{"compound": "Si(111) with one H on each top Si atom", "system": "etch step (*Si)3SiH + MeOH(g) → (*Si)3Si(OCH3) + H2(g) (MeOH replacing H), A = 1.15 nm² per surface cell", "method": "r2SCAN+rVV10", "zero-point correction to the activation barrier (from the adsorbed state) [eV]": -0.11, "zero-point correction to the transition-state energy (relative to the separated reactants) [eV]": -0.08, "zero-point correction to the adsorption energy before reaction [eV]": 0.03, "zero-point correction to the reaction energy (from the separated reactants to the separated products) [eV]": -0.18}
{"compound": "otherwise bare Si(001)-2×1 with a single-atomic-layer Ge termination", "system": "reaction In(CH3)2* → InCH3* + CH3* (decomposition of an adsorbed fragment; the group's CH3 moves to a surface Ge atom that is three or more bonds from its site, and its In atom bonds to a surface Ge atom that is two bonds from its site) at the two atoms of one dimer (Ge-In(CH3)2 and Ge-CH3), lateral cell area of 2.36 nm²", "method": "r2SCAN+rVV10", "zero-point correction to the activation barrier [eV]": -0.01}
{"compound": "α-cristobalite SiO2(101) with single silanols (one OH per surface Si) at 4.9 per nm²", "system": "reaction O-Si(nPr)Cl2* + H2O → O-Si(nPr)Cl(OH)* + HCl (co-reactant's ligand exchange; following O-H* + Si(nPr)Cl3 → O-Si(nPr)Cl2* + HCl; the grafted Si is bonded to one O of the surface), lateral cell area of 1.63 nm²", "method": "r2SCAN+rVV10", "zero-point correction to the activation barrier (from the adsorbed state) [eV]": 0.02, "zero-point correction to the transition-state energy (relative to the separated reactants) [eV]": 0.13, "zero-point correction to the adsorption energy before reaction [eV]": 0.10, "zero-point correction to the reaction energy (from the separated reactants to the separated products) [eV]": -0.02}
{"compound": "Ru(0001) with 4.0 F per nm² on its terrace", "system": "etch step *RuO2 + *F → RuO2F(g) (the Ru is an adatom, and takes F from the terrace), 1.01 nm² cell", "method": "r2SCAN+rVV10", "remark": "a structure isn't fully relaxed; the saddle covers only part of the step", "zero-point correction to the activation barrier (from the start of the path) [eV]": -0.01}
{"compound": "Ge(001)-(2×1) with all other surface sites capped by Cl", "system": "reaction GeH4(g) → GeH3* + H* (dissociative adsorption) at the two atoms of one dimer (bare Ge and bare Ge), lateral cell area of 2.56 nm²", "method": "r2SCAN+rVV10", "zero-point correction to the activation barrier (from the adsorbed state) [eV]": -0.13, "zero-point correction to the transition-state energy (relative to the separated reactants) [eV]": -0.11, "zero-point correction to the adsorption energy before reaction [eV]": 0.02}
{"compound": "β-Si3N4(0001) with respective NH2 and NH surface densities of 6.0 and 6.0 nm⁻²", "system": "reaction N-SiH2Cl* + NH2 → N-SiHCl* + NH3 (hydrogen abstraction by a radical; following N-H* + SiH2Cl2 → N-SiH2Cl* + HCl; the grafted Si is bonded to one NH of the surface), lateral cell size 1.50 nm²", "method": "r2SCAN+rVV10", "zero-point correction to the activation barrier (from the adsorbed state) [eV]": -0.02, "zero-point correction to the transition-state energy (relative to the separated reactants) [eV]": 0.03, "zero-point correction to the reaction energy (from the separated reactants to the separated products) [eV]": 0.15}
{"compound": "Pt(111) surface, no adsorbates or surface termination groups", "system": "reaction HfCl4 → HfCl3* + Cl* (dissociative adsorption), lateral cell area of 1.07 nm²", "method": "r2SCAN+rVV10", "remark": "its electronic state is in doubt", "zero-point correction to the activation barrier (from the adsorbed state) [eV]": -0.01, "zero-point correction to the transition-state energy (relative to the separated reactants) [eV]": 0.00, "zero-point correction to the adsorption energy before reaction [eV]": 0.01, "zero-point correction to the reaction energy (from the separated reactants to the product) [eV]": 0.00}
{"compound": "H-terminated GaN(0001) apart from the reaction site", "system": "reaction AlCH3(g) + NH2* → NH(AlH(CH3))* (insertion in a surface bond) at a surface Ga atom, 0.75 ML H coverage, H on an adjacent Ga, 1.05 nm² surface cell", "method": "r2SCAN+rVV10", "remark": "the surface rearranged as it relaxed", "zero-point correction to the activation barrier (from the adsorbed state) [eV]": -0.18, "zero-point correction to the transition-state energy (relative to the separated reactants) [eV]": -0.05, "zero-point correction to the adsorption energy before reaction [eV]": 0.12, "zero-point correction to the reaction energy (from the separated reactants to the product) [eV]": -0.02}